Bi2Te3-type diindium tritelluride [R3̄m] by r2SCAN+rVV10 -> E_f -0.37 eV per atom; vs expt.: In2Te3 (cubic, F-43m): formation enthalpy = -191 kJ/mol, or -0.396 eV/atom